Computed values

rhombohedral Mo3AsP2 [R32, #155] by PBEsol => DOS within ~0.4 eV of EF 0.422 states/eV per atom, enthalpy of mixing ΔH_mix from the P-6m2 end members MoP and MoAs 18.75 meV/atom